An O atom (bonded to 1 In, 1 Ga and 1 Zn; 2.93 Å from the defect) at an O vacancy holding one H (charge +1; as H on metal; the missing O was bonded to 3 Ga and 1 Zn; nearest metals Ga at 2.1 Å, Zn at 2.2 Å, Ga at 2.4 Å, Ga at 2.5 Å and Ga at 3.1 Å) in low-density non-crystalline InGaZnO4 (mass density 5.53 g/cm³) was studied in DFT (r2SCAN) (remark: not checked against measurements; a learned potential made the glass; the structure isn't a minimum in HSE06; without the cell's charged background, about 0.2 eV higher per unit of positive charge; with the core hole its sign may differ), where its initial-state O 1s core-level shift (CLS) from the mean O binding energy in the defect-free film equals -0.01 eV and its ΔE_B(O 1s, initial state) with respect to the same site in the defect-free cell equals 0.21 eV. An O atom (bonded to 2 Ga and 2 Zn; to 2 Ga and 1 Zn without the defect; 2.99 Å from the defect) at an O vacancy (charge 0; the missing O was bonded to 3 Ga; nearest metals Ga at 1.6 Å, Ga at 1.8 Å, Ga at 2.4 Å, Zn at 2.7 Å and Ga at 3.5 Å) in In-Ga-Zn oxide (amorphous, 1:2:1 metal atomic ratio) was studied in DFT (r2SCAN) (remark: not checked against measurements; a learned potential made the glass; with the core hole its sign may differ), where its initial-state O 1s core-level shift (CLS) from the mean O binding energy in the defect-free film equals -0.11 eV and its ΔE_B(O 1s, initial state) with respect to the same site in the defect-free cell equals -0.23 eV. An O atom (bonded to 2 Ga and 1 Zn; 2.57 Å from the defect) at interstitial H (charge -1; as a hydroxyl; nearest metals Zn at 2.5 Å, In at 2.7 Å, Ga at 2.7 Å, Ga at 2.9 Å and Ga at 3.0 Å) in amorphous In-Ga-Zn oxide (In:Ga:Zn = 2:1:2) was studied in DFT (r2SCAN) (remark: not checked against measurements; a learned potential made the glass; it may ionize in a larger cell; metals trap two of the electrons, and in HSE06 such forms are almost never as stable as charge +1; includes a lasting rearrangement of the glass; without the cell's charged background, about 0.2 eV higher per unit of positive charge; with the core hole its sign may differ), where its initial-state O 1s core-level shift (CLS) from the mean O binding energy in the defect-free film equals 0.67 eV and its ΔE_B(O 1s, initial state) with respect to the same site in the defect-free cell equals 0.49 eV. Within DFT (r2SCAN), an O atom (bonded to 3 In and 1 Zn; 3.83 Å from the defect) at interstitial H (charge +1; as a hydroxyl; nearest metals Zn at 2.4 Å, In at 2.7 Å, In at 2.9 Å, In at 2.9 Å and In at 2.9 Å) in In-Ga-Zn oxide (amorphous, 5:1:3 metal atomic ratio) (remark: not checked against measurements; a learned potential made the glass; includes a lasting rearrangement of the glass; without the cell's charged background, about 0.2 eV higher per unit of positive charge; with the core hole its sign may differ) is found to have an initial-state O 1s core-level shift (CLS) from the mean O binding energy in the defect-free film of 0.30 eV and a ΔE_B(O 1s, initial state) with respect to the same site in the defect-free cell of -0.11 eV. An O atom (bonded to 3 Ga; 3.96 Å from the defect) at interstitial H (charge -1; as a hydroxyl; nearest metals Ga at 2.5 Å, Ga at 2.5 Å, Ga at 2.7 Å, Ga at 3.0 Å and Ga at 3.1 Å) in indium gallium oxide (amorphous, 1 In per 5 Ga) was studied in DFT (r2SCAN) (remark: not checked against measurements; a learned potential made the glass; metals trap two of the electrons, and in HSE06 such forms are almost never as stable as charge +1; includes a lasting rearrangement of the glass; without the cell's charged background, about 0.2 eV higher per unit of positive charge; with the core hole its sign may differ), where its initial-state O 1s core-level shift (CLS) from the mean O binding energy in the defect-free film equals 0.17 eV and its ΔE_B(O 1s, initial state) with respect to the same site in the defect-free cell equals -0.21 eV. An O atom (bonded to 1 Ga and 2 Zn; 3.27 Å from the defect) at an O vacancy holding one H (charge +1; as H on metal; the missing O was bonded to 2 Ga and 2 Zn; nearest metals Ga at 1.7 Å, Zn at 2.5 Å, Zn at 2.7 Å, Zn at 3.4 Å and Ga at 3.6 Å) in gallium zinc oxide (amorphous, 1 Ga per 2 Zn) was studied in DFT (r2SCAN) (remark: not checked against measurements; a learned potential made the glass; includes a lasting rearrangement of the glass; without the cell's charged background, about 0.2 eV higher per unit of positive charge; with the core hole its sign may differ), where its initial-state O 1s core-level shift (CLS) from the mean O binding energy in the defect-free film equals -0.44 eV and its ΔE_B(O 1s, initial state) with respect to the same site in the defect-free cell equals 0.05 eV. An O atom (bonded to 4 In; 3.58 Å from the defect) at interstitial H (charge -1; as H on metal; nearest metals In at 1.9 Å, In at 2.0 Å, In at 2.9 Å, In at 3.1 Å and In at 3.1 Å) in amorphous In2O3 was studied in DFT (r2SCAN) (remark: not checked against measurements; a learned potential made the glass; usually not the lowest form at this charge; without the cell's charged background, about 0.2 eV higher per unit of positive charge; with the core hole its sign may differ), where its initial-state O 1s core-level shift (CLS) from the mean O binding energy in the defect-free film equals 0.16 eV and its ΔE_B(O 1s, initial state) with respect to the same site in the defect-free cell equals -0.29 eV. Within DFT (r2SCAN), an O atom (bonded to 2 In and 1 Zn; 2.69 Å from the defect) at an O vacancy (charge +2; the missing O was bonded to 1 In, 1 Ga and 2 Zn; nearest metals Ga at 2.0 Å, Zn at 2.1 Å, Zn at 2.6 Å, In at 2.7 Å and Zn at 3.2 Å) in In-Ga-Zn oxide (amorphous, 1:1:4 metal atomic ratio) (remark: not checked against measurements; a learned potential made the glass; includes a lasting rearrangement of the glass; without the cell's charged background, about 0.2 eV higher per unit of positive charge; with the core hole its sign may differ) is found to have an initial-state O 1s core-level shift (CLS) from the mean O binding energy in the defect-free film of -0.31 eV and a ΔE_B(O 1s, initial state) with respect to the same site in the defect-free cell of 0.42 eV. Within DFT (r2SCAN), an O atom (bonded to 1 In and 2 Zn; 1.51 Å from the defect) at interstitial H (charge +1; as a hydroxyl; nearest metals Zn at 2.3 Å, Zn at 2.3 Å, Zn at 2.5 Å, Zn at 2.5 Å and In at 2.6 Å) in indium zinc oxide (amorphous, 1 In per 3 Zn) (remark: not checked against measurements; a learned potential made the glass; without the cell's charged background, about 0.2 eV higher per unit of positive charge; with the core hole its sign may differ) is found to have an initial-state O 1s core-level shift (CLS) from the mean O binding energy in the defect-free film of -0.15 eV and a ΔE_B(O 1s, initial state) with respect to the same site in the defect-free cell of 0.38 eV. An O atom (bonded to 2 In and 1 Ga; 2.69 Å from the defect) at interstitial H (charge +1; as a hydroxyl; nearest metals Zn at 2.4 Å, In at 2.6 Å, Ga at 2.7 Å, In at 3.1 Å and In at 3.1 Å) in In-Ga-Zn oxide (amorphous, 3:1:1 metal atomic ratio) was studied in DFT (r2SCAN) (remark: not checked against measurements; a learned potential made the glass; without the cell's charged background, about 0.2 eV higher per unit of positive charge; with the core hole its sign may differ), where its initial-state O 1s core-level shift (CLS) from the mean O binding energy in the defect-free film equals 0.38 eV and its ΔE_B(O 1s, initial state) with respect to the same site in the defect-free cell equals 0.22 eV. An O atom (bonded to 2 In and 1 Ga; to 3 In and 1 Ga without the defect; 3.36 Å from the defect) at interstitial H (charge -1; as a hydroxyl; nearest metals Zn at 2.5 Å, In at 2.7 Å, In at 2.7 Å, In at 2.9 Å and Ga at 3.1 Å) in amorphous In-Ga-Zn oxide (In:Ga:Zn = 4:2:3) was studied in DFT (r2SCAN) (remark: not checked against measurements; a learned potential made the glass; it may ionize in a larger cell; metals trap two of the electrons, and in HSE06 such forms are almost never as stable as charge +1; without the cell's charged background, about 0.2 eV higher per unit of positive charge; with the core hole its sign may differ), where its initial-state O 1s core-level shift (CLS) from the mean O binding energy in the defect-free film equals 0.06 eV and its ΔE_B(O 1s, initial state) with respect to the same site in the defect-free cell equals 0.09 eV.